[r²SCAN] CsInVCl6 in P312, neutral chlorine vacancy defect (Va_Cl), 27-site supercell, all Δμ = 0 relative to the elemental phases (remark: not the ground state): defect formation energy = 3.27 eV
[HSE06] SrAg2Zn in R3m, neutral H interstitial, 32-atom cell, from the pure elements (remark: doubtful: it includes the strain energy of another functional's geometry): defect formation energy = -0.19 eV
[HSE06] MgAl4O7 in C2/c, neutral magnesium vacancy defect (Vac_Mg), 48-site supercell, all Δμ = 0 relative to the elemental phases: defect formation energy = 10.55 eV
[GGA-PBEsol] Na2AcBiSe4 in P2/m, neutral Na-on-Bi antisite, 32-atom cell, from the pure elements: defect formation energy = 1.27 eV
[r²SCAN] Hf4MnFe3 in P4/mmm, neutral hafnium vacancy defect (Vac_Hf) (next to 4 Fe and 4 Mn), 32-site supercell, all Δμ = 0 relative to the elemental phases (remark: doubtful: it includes the strain energy of another functional's geometry): defect formation energy = 3.87 eV
[HSE06] WPd6Zn in P4/mmm, neutral W-on-Zn antisite, 32-atom cell, from the pure elements (remark: doubtful: it includes the strain energy of another functional's geometry): defect formation energy = 3.61 eV
[r2SCAN+SOC] Sr2Zr2Sb2OF2 in I4/mmm, neutral strontium vacancy defect (Vac_Sr), 36-site supercell, all Δμ = 0 relative to the elemental phases (remark: doubtful: it includes the strain energy of another functional's geometry): defect formation energy = 3.91 eV
[r²SCAN] MgTiIrRh in F-43m, neutral Ti-on-Ir antisite, 32-atom cell, from the pure elements: defect formation energy = 3.00 eV
[r2SCAN+D3(BJ)-ATM] ZnN2H4Te in P21, neutral hydrogen vacancy defect (Vac_H) (site 1 of 4), 32-site supercell, all Δμ = 0 relative to the elemental phases: defect formation energy = 1.51 eV
[r²SCAN] Y2HfP3 in P-3m1, neutral Y vacancy, 24-atom cell, from the pure elements: defect formation energy = 5.34 eV
[HSE06] LaTeO4F in C2/m, neutral oxygen vacancy defect (Vac_O) (site 1 of 3), 28-site supercell, all Δμ = 0 relative to the elemental phases: defect formation energy = 0.42 eV
[GGA-PBEsol] Rb2MgCdF6 in Fm-3m, neutral F interstitial, 30-atom cell, from the pure elements: defect formation energy = 1.01 eV
[r²SCAN] Ra2CdBi2 in Ibam, neutral Cd interstitial, 30-atom cell, from the pure elements: defect formation energy = 1.02 eV
[SevenNet-0 (machine-learned potential)] L12 CrNi3 in Pm-3m, neutral chromium antisite on the nickel site (Cr_Ni), 32-atom cell, Cr-rich growth conditions: defect formation energy = 0.17 eV
[LDA] Y8SiSe3S4 in R-3m, neutral sulfur vacancy defect (Vac_S) (site 2 of 2), 32-site supercell, all Δμ = 0 relative to the elemental phases (remark: doubtful: it includes the strain energy of another functional's geometry): defect formation energy = 5.11 eV
[HSE06] Mg3Y3IrAgCu in P3, neutral Ag-on-Mg antisite, 27-atom cell, from the pure elements (remark: doubtful: it includes the strain energy of another functional's geometry): defect formation energy = -0.04 eV